Simulation summary

DFT (PBE) run on B1 SbSc(001), slab thickness = 17.7 Å finished: average DOS within approximately ±0.2 eV of the Fermi level = 0.157 states/eV per atom
WC run on Mg3Sc(111) (space group Pm-3m, cubic), slab thickness = 7.8 Å finished: average DOS within approximately ±0.2 eV of the Fermi level = 1.000 states/eV per atom
DFT (PBE) run on S2V(100) (space group P42/mnm, tetragonal), slab thickness = 17.0 Å finished: average DOS within approximately ±0.2 eV of the Fermi level = 0.827 states/eV per atom
DFT (PBEsol) run on TiCoSi (space group Pnma), (010) surface, 3.7 Å film finished: average DOS within approximately ±0.2 eV of the Fermi level = 0.893 states/eV per atom
DFT (PBEsol) run on HfWO4 (space group P4/mmm), (101) surface, 11.4 Å film finished: average DOS within approximately ±0.2 eV of the Fermi level = 0.586 states/eV per atom
DFT (PBEsol) run on Au2Cu2InSn(100) (space group I4mm, tetragonal), slab thickness = 8.0 Å finished: average DOS within approximately ±0.2 eV of the Fermi level = 0.368 states/eV per atom
DFT (r2SCAN) run on MoNiSi, film with its surfaces parallel to the (110) planes, roughly 10 angstroms thick, using the ordered phase's crystallographic axes, outermost molybdenum atoms replaced by chromium finished: average DOS within approximately ±0.2 eV of the Fermi level = 0.760 states/eV per atom, near-E_F spin polarization = 53.48 %, largest single-site spin moment (m_max) = 3.484 μ_B
r²SCAN+SOC run on MoRu(11-20) (space group P-6m2, hexagonal), slab thickness = 5.5 Å finished: average DOS within approximately ±0.2 eV of the Fermi level = 1.042 states/eV per atom
DFT (PBE) run on rock-salt NZr(001), slab thickness = 9.2 Å finished: average DOS within approximately ±0.2 eV of the Fermi level = 0.445 states/eV per atom
DFT (PBEsol) run on FePd (space group R-3m), (11-20) surface, 9.5 Å film finished: average DOS within approximately ±0.2 eV of the Fermi level = 0.915 states/eV per atom, near-E_F spin polarization = -64.71 %, largest single-site spin moment (m_max) = 3.052 μ_B
DFT (LDA) run on Hg2PI (space group R3m), sheet, 1 layer finished: average DOS within approximately ±0.2 eV of the Fermi level = 0.054 states/eV per atom
PW91 run on CPb3Si2(100) (space group I-4m2, tetragonal), slab thickness = 6.2 Å finished: average DOS within approximately ±0.2 eV of the Fermi level = 0.381 states/eV per atom